A surface Ti atom (bonded to 5 O, and to N of the adsorbate; 0.7 Å below the adsorbate-free surface's top heavy atom) beside intact adsorbed NH3 on bare anatase TiO2(101) (coverage 0.86 per nm²) was studied in r2SCAN on r2SCAN+rVV10 geometries, where its Bader charge of Ti (ground state) equals 2.30 e and its Bader charge of Ti (with the core hole, counting its charge) equals 2.10 e.